Simulation summary

## Ge1 La2 Mn1 O6 in Pn-3, no. 201
r²SCAN+U results
ΔEf: -2.93 eV per atom

## Li1 Mg1 O4 Sb1 in P2/c, no. 13
PBE results
ΔEf: -1.92 eV per atom

## F8 Fe1 Rh1 in C2/m, no. 12
r2SCAN results
ΔEf: -1.95 eV per atom

## Ca1 O4 Sc2 in Fd-3m, no. 227
PBE results
ΔEf: -3.38 eV per atom

## Cs6PtTe2 in Fm-3m
PBE results
ΔEf: -0.58 eV per atom

## YZrPt4 in Amm2
r2SCAN results
ΔEf: -1.09 eV per atom

## Tl2MnI6 in P4/mnc
r²SCAN+U results
ΔEf: -0.53 eV per atom

## As2 Pr1 Rh2 in P4/nmm, no. 129
r2SCAN results
ΔEf: -1.03 eV per atom